{"formula": "MgZrRu4 intermetallic", "sg": "#216", "case": "biaxial ε_∥ = +2%, (001) plane", "xc": "r²SCAN", "remark": "without LO-TO splitting", "highest optical phonon frequency at Γ [cm^-1]": 305}
{"formula": "BaNi3 intermetallic", "sg": "#166", "case": "-1% strain applied along the [0001] axis", "xc": "HSE06", "remark": "without LO-TO splitting", "highest optical phonon frequency at Γ [cm^-1]": 153}
{"formula": "MgTiIrIn intermetallic", "sg": "#216", "xc": "PET-OMat-S (machine-learned potential)", "remark": "without LO-TO splitting", "highest optical phonon frequency at Γ [cm^-1]": 296}
{"formula": "B5N4P", "sg": "#82", "case": "+2.4% strain applied along the [001] axis", "xc": "GGA-PBEsol", "remark": "without LO-TO splitting", "highest optical phonon frequency at Γ [cm^-1]": 1036}
{"formula": "PNO", "sg": "I212121", "xc": "r²SCAN", "remark": "without LO-TO splitting", "highest optical phonon frequency at Γ [cm^-1]": 1293}
{"formula": "ordered Rb0.5Cs0.25K0.25AgS", "sg": "#12", "case": "biaxial ε_∥ = +1%, (100) plane", "xc": "HSE06", "remark": "without LO-TO splitting", "highest optical phonon frequency at Γ [cm^-1]": 257}
{"formula": "WPtAg intermetallic", "sg": "#129", "case": "biaxial ε_∥ = -2.4%, (001) plane", "xc": "r²SCAN", "remark": "without LO-TO splitting", "highest optical phonon frequency at Γ [cm^-1]": 224}
{"formula": "titanium palladium silicide Ti2PdSi2", "sg": "#71", "xc": "r²SCAN", "remark": "without LO-TO splitting", "highest optical phonon frequency at Γ [cm^-1]": 503}
{"formula": "α-Pt2Si", "xc": "AM05", "remark": "without LO-TO splitting", "highest optical phonon frequency at Γ [cm^-1]": 349}
{"formula": "vanadium rhodium silicide V5RhSi2", "sg": "#115", "xc": "GGA-PBEsol", "remark": "without LO-TO splitting", "highest optical phonon frequency at Γ [cm^-1]": 390}
{"formula": "ordered RbMg0.5Cd0.5F3", "sg": "#225", "xc": "GGA-PBEsol", "remark": "without LO-TO splitting", "highest optical phonon frequency at Γ [cm^-1]": 491}
{"formula": "SnGeSi", "sg": "P-3m1", "case": "+1.8% shear strain between [11-20] and [1-100]", "xc": "HSE06", "remark": "without LO-TO splitting", "highest optical phonon frequency at Γ [cm^-1]": 433}